Simulation summary

* TlCoSbCl6 (space group P312): HSE06 largest unsigned sphere-projected magnetic moment among cobalt sites 2.69 μB
* TiIr$_2$Al$_8$ (space group Immm): r2SCAN compression modulus 142 GPa
* BiAlGeO5 (space group Pbam): r2SCAN band-gap shift per unit pressure -9.0 meV/GPa, computed band-gap deformation potential dE_g/d ln V 1.58 eV, computed volume deformation potential of the minimum direct band gap 1.58 eV, incompressibility K 175 GPa
* MgPd$_2$Al (space group P4/mmm): r2SCAN average partial charge on magnesium by Bader partitioning 1.58 e, average partial charge on palladium by Bader partitioning -1.73 e, average partial charge on aluminum by Bader partitioning 1.87 e
* Sr$_2$Ca$_3$Si$_7$ (space group P$\bar{6}$2m): r2SCAN computed VBM–CBM gap 0.0 eV
* TbAl$_4$ (space group Imma): r2SCAN unscreened plasma energy of the conduction electrons 4.07 eV, minimum Drude plasma frequency over polarization directions 3.28 eV, energy of the lowest-lying plasmon 14.96 eV, localized surface plasmon resonance quality factor −ε$_1$/ε$_2$ at 633 nm 0.18, opaque-surface solar absorptance α$_{sol}$ 33 %, fraction of daylight transmitted by a 10-nm-thick film 12 %
* C$_{18}$H$_{14}$N$_2$O$_3$ (space group P$\bar{1}$): r2SCAN + spin-orbit coupling spin splitting of the valence band 0.00 meV, linear spin-splitting coefficient for holes 0.00 eV Å, CB spin splitting 0.00 meV, spin-splitting parameter α of the conduction band 0.00 eV Å
* La$_2$NiTiS$_5$ (space group Cmc2$_1$): r2SCAN ratio of bulk to shear moduli (K/G) 2.01, longitudinal sound velocity v$_L$ 5.24 km/s, shear-wave speed c$_s$ 2.86 km/s, Debye-averaged speed of sound 3.19 km/s, θ$_{Debye}$ 349 K, minimum lattice thermal conductivity κ$_{min}$ 0.82 W m⁻¹ K⁻¹
* TlAl(BO$_3$)$_2$ (space group R$\bar{3}$): r2SCAN energy offset between the first and second valence bands 0.14 eV
* MnGaRuO$_6$ (space group P4$_2$nm): r2SCAN+U plasma energy 0.45 eV, Fermi-surface rms average of v$_F$ 1.10 ×10⁵ m/s, product of electrical resistivity ρ and carrier mean free path λ 318 ×10⁻¹⁶ Ω m², minimum unscreened plasma frequency 0.29 eV, maximum plasma frequency 0.52 eV, ρλ along the most favorable axis 240 ×10⁻¹⁶ Ω m²
* Ti$_2$Mo$_6$Al (space group C2/m): r2SCAN L* (CIELAB colour) 82, a* (CIELAB colour) 0.00, b* (CIELAB color) 2, C*$_{ab}$ 2
* Sr$_2$VF$_6$ (space group P2$_1$/c): r2SCAN+U ratio of bulk to shear moduli (K/G) 1.94, longitudinal sound velocity v$_L$ 4.07 km/s, shear-wave speed c$_s$ 2.25 km/s, Debye-averaged speed of sound 2.50 km/s, θ$_{Debye}$ 302 K, minimum lattice thermal conductivity κ$_{min}$ 0.78 W m⁻¹ K⁻¹
* Ca$_3$Pa$_2$PuP$_6$ (space group C2/m): r2SCAN saturation magnetisation μ_0M_s 0.23 T, DOS spin polarization at E$_F$ 61 %
* Ti$_2$CoAl (space group I4/mmm): r2SCAN titanium 3d occupation number per atom 2.9, centre of gravity of the occupied Ti 3d states with respect to the Fermi energy -1.52 eV, cobalt 3d occupation number per atom 7.9, centre of gravity of the occupied Co 3d states with respect to the Fermi energy -2.32 eV, aluminum 3p occupation number per atom 2.7, centre of gravity of the occupied Al 3p states with respect to the Fermi energy -2.92 eV
* NaAm$_3$I$_8$ (space group R$\bar{3}$m): r2SCAN+rVV10 electric field gradient (EFG) V$_{zz}$ at sodium nuclei 0.02 ×10²¹ V/m²
* LaIr$_2$B$_2$N (space group I4/mmm): r2SCAN average partial charge on lanthanum by Bader partitioning 1.76 e, average partial charge on iridium by Bader partitioning -0.68 e, average partial charge on boron by Bader partitioning 0.87 e, average partial charge on nitrogen by Bader partitioning -2.13 e
* Cs$_2$SrBr$_2$Cl$_2$ (space group I4/mmm): r2SCAN+rVV10 electric field gradient (EFG) V$_{zz}$ at cesium nuclei -2.03 ×10²¹ V/m², EFG asymmetry (Cs) 0.00, abs(C$_Q$) for Cs 0.169 MHz, Cs NQR frequency ν$_{NQR}$ (highest line) 0.036 MHz, electric field gradient (EFG) V$_{zz}$ at strontium nuclei 1.36 ×10²¹ V/m², EFG asymmetry (Sr) 0.00
* RbSrNbSe$_4$ (space group P2$_1$/m): r2SCAN+rVV10 electron m* (∥ b) 0.65 m_e, effective electron mass m*$_e$ (∥ [10$\bar{1}$]) 1.7 m_e, electron m* at 15° relative to [101] 3.6 m_e
* RbNiRuBr6 (space group P312): r2SCAN+U+rVV10 m$_h$* (ab plane) 8.3 m_e, hole effective mass along c 22 m_e
* MnTi$_4$S$_8$ (space group C2/m): r2SCAN shear modulus μ 40.0 GPa, Young's modulus (Y) 95.7 GPa, transverse contraction ratio 0.20, density 3.44 g/cm³, incompressibility K 49.4 GPa, elastic anisotropy (universal index) 0.86
* LaCuF$_5$ (space group C2/c): r2SCAN+U average QTAIM atomic volume of La 18.7 Å^3, average QTAIM atomic volume of Cu 9.1 Å^3, average QTAIM atomic volume of F 16.4 Å^3
* GdYRh$_2$Ga (space group Imm2): r2SCAN D(E$_F$) 0.48 per eV per atom
* Mn3Pd4Ga (space group I4/mmm): r2SCAN + spin-orbit coupling magnetocrystalline anisotropy constant -0.71 MJ/m³, MCA energy -0.17 meV per magnetic atom, magnetic polarization J (spin only) 0.46 T
* LaHfPd$_2$ (space group P4/mmm): r2SCAN volume-normalized absorption cross section of a small nanosphere in water (400–700 nm) 21 μm²/μm³, volume-normalized absorption cross section of a small nanosphere in water (700–1350 nm) 6.9 μm²/μm³